Task: estimate the r2SCAN result for ordered Cs0.5K0.5TlF3 (F-43m) (without spin polarization).
Answer: mass per unit volume 5.37 g/cm³ and energy of cohesion 3.48 eV atom⁻¹

Q: What does r2SCAN give for GdIr4B (Cmmm)?
A: The mass per unit volume is 16.95 g/cm³, the decomposition energy ΔE_d (compound minus competing phases) is 15 meV/atom, the energy of cohesion is 7.03 eV atom⁻¹ and the total density of states (TDOS) at E_F is 0.64 per eV per atom.

Q: What does r2SCAN+U give for F2Fe (C2/m)?
A: The mass per unit volume is 4.09 g/cm³ and the decomposition energy ΔE_d (compound minus competing phases) is 39 meV/atom.
In the lab, F2Fe (rutile, P42/mnm) shows a density of 4.28 g/cm³.

Task: estimate the r2SCAN+rVV10 result for KLaOs4P4 (Cmmm).
Answer: mass per unit volume 9.61 g/cm³, decomposition energy ΔE_d (compound minus competing phases) 27 meV/atom, energy of cohesion 6.01 eV atom⁻¹ and total density of states (TDOS) at E_F 0.35 per eV per atom

Task: estimate the PBE result for Ba2OsH6 (Fm-3m).
Answer: mass per unit volume 5.93 g/cm³ and energy of cohesion 3.40 eV atom⁻¹

Q: What does r2SCAN give for Co3P (I-4)?
A: The mass per unit volume is 8.11 g/cm³, the decomposition energy ΔE_d (compound minus competing phases) is 84 meV/atom, the energy of cohesion is 4.65 eV atom⁻¹ and the total density of states (TDOS) at E_F is 0.56 per eV per atom.

Q: What does r2SCAN+D4 give for AgI (R3m)?
A: The mass per unit volume is 6.04 g/cm³ and the decomposition energy ΔE_d (compound minus competing phases) is 93 meV/atom.
Experimentally, AgI (phase not stated) has a density of 5.67 g/cm³ (298 K).

Q: What does r2SCAN+rVV10 give for AlAsH6O6 (R3)?
A: The mass per unit volume is 3.15 g/cm³, the decomposition energy ΔE_d (compound minus competing phases) is 137 meV/atom and the energy of cohesion is 4.11 eV atom⁻¹.